Computed values

| compound | symmetry | functional | remark | energy relative to the Pmma phase [meV/atom] |
|---|---|---|---|---|
| CrRh intermetallic | Pm-3m | SCAN | doubtful: it includes the strain energy of another functional's geometry | -62.21 |